Calculated properties

We ran r2SCAN on HSE06 geometries on Ca on Ga's site next to In on Ga's site in wurtzite GaN (space group P63mc) (charge +1, spin 1, about Cs symmetry, nucleus: Ga with 4 N at 1.93 to 1.95 Å, 4.67 Å from the atom with the most spin, mean of 2 alike) (remark: the isotropic part lacks core polarization; in a test radical the isotropic part was over 25% off the all-electron value) and found that its isotropic ⁶⁹Ga hyperfine coupling a is -8.94 MHz and its axial ⁶⁹Ga hyperfine coupling b (A∥ = a + 2b) is 1.31 MHz.

We ran r2SCAN on HSE06 geometries on C on O's site next to Cl on O's site in β-Ga2O3 (space group C2/m) (charge 0, spin 1/2, on the O site with 3 Ga at a mean 1.91 Å and the O site with 4 Ga at a mean 2.01 Å, about Cs symmetry, nucleus: Ga with 5 O at 1.91 to 2.09 Å and 1 C at 2.19 Å, 2.19 Å from the atom with the most spin) (remark: this charge is never the stable one; the isotropic part lacks core polarization; in a test radical the isotropic part was over 25% off the all-electron value) and found that its isotropic ⁶⁹Ga hyperfine coupling a is 333 MHz and its axial ⁶⁹Ga hyperfine coupling b (A∥ = a + 2b) is 34.0 MHz.